First-principles data

Formula	Space group	Method	Mean Mo–neighbor distance (6 nearest neighbors) [Å]
ZrMoSe₄	Cm, monoclinic	r2SCAN+D3(BJ)	2.563